First-principles data

Crystal, Case, Theory, Remark, Result
clean Rh(111), "Co atom (bonded to H, 4 C and Co, and to Rh of the surface) of intact adsorbed dicobalt hexacarbonyl tert-butylacetylene, coverage 1.01 per nm²", PBEsol ΔSCF on r2SCAN+rVV10 geometries, "not checked against measurements; partly dissociated, with a bond stretched by over 18%; at best metastable, as a reacted form is lower; less sure for a transition metal in a compound", "core-level Co 2p3/2 binding-energy shift (relative to Co bonded to 5 C and Co in gaseous CCTBA, after adding the adsorbate-free surface's work function) -2.70 eV"
bare Co(0001), "surface Co atom (bonded to 9 Co, and to Mo of the adsorbate; level with the adsorbate-free surface's top heavy atom; one of 2 alike) beside the adsorbed product of the step MoCl3* → MoCl2* + Cl* (earlier: MoCl5 dissociates at its bond to Cl, then the fragment gives Cl to the face), coverage 1.19 per nm²", RPBE ΔSCF on r2SCAN+rVV10 geometries, "its lab check passed, but had no case like this; the product may have lower forms; about the mean of a spin-split line", Co 2p3/2 core-level shift with respect to the substrate line 0.33 eV
clean Cu(111), "Co atom (in C5H5Co; bonded to 5 C, and to 3 Cu of the surface) of the adsorbed product of the step Co(C5H5)(CO)* → Co(C5H5)* + CO* (earlier: CoCp(CO)2 dissociates at its bond to CO), coverage 1.14 per nm²", PBEsol ΔSCF on r2SCAN+rVV10 geometries, not checked against measurements; may be in another magnetic state; the product may have lower forms; less sure for a transition metal in a compound, "core-level Co 2p3/2 binding-energy shift (relative to Co bonded to 7 C in gaseous CoCp(CO)2, after adding the adsorbate-free surface's work function) -3.73 eV"
bare AlN(10-10), "Co atom (bonded to 7 C, and to Al of the surface) of intact adsorbed CoCp(CO)2, coverage 1.08 per nm²", HSE06 ΔSCF on r2SCAN+rVV10 geometries, not checked against measurements; less sure for a transition metal in a compound, Co 2p3/2 binding energy shift with respect to Co bonded to 7 C in gas-phase CoCp(CO)2 -0.76 eV
clean Pt(111), "Co atom (in C6H5CoO; bonded to 6 C, and to 2 Pt of the surface) of the adsorbed product of the step CoCp(CO)2 → Co(C5H5)(CO)* + CO*, coverage 0.94 per nm²", r2SCAN ΔSCF on r2SCAN+rVV10 geometries, not checked against measurements; not fully relaxed in its magnetic state; the product may have lower forms; less sure for a transition metal in a compound, "core-level Co 2p3/2 binding-energy shift (relative to Co bonded to 7 C in gaseous CoCp(CO)2, after adding the adsorbate-free surface's work function) -2.06 eV; initial-state part of the Co 2p3/2 shift (relative to Co bonded to 7 C in gaseous CoCp(CO)2, after adding the adsorbate-free surface's work function) 1.34 eV; final-state (screening) part of the Co 2p3/2 shift (relative to Co bonded to 7 C in gaseous CoCp(CO)2, after adding the adsorbate-free surface's work function) -3.40 eV"
clean CoSi2(111) with the surface stacking sequence Si/Co/Si, "surface Co atom (bonded to 7 Si, and to I of the adsorbate; 0.6 Å below the adsorbate-free surface's top heavy atom) beside reacted TiI4 (split into I3Ti (on Co and Si) and I (on Co and Si)), coverage 0.91 per nm²", r2SCAN ΔSCF on r2SCAN+rVV10 geometries, "its lab check passed, but had no case like this; other products may be lower", Co 2p3/2 core-level shift with respect to the substrate line -0.19 eV; ΔBE_initial(Co 2p3/2) vs. substrate peak -0.10 eV; final-state relaxation term in BE(Co 2p3/2) − BE(substrate Co 2p3/2) -0.09 eV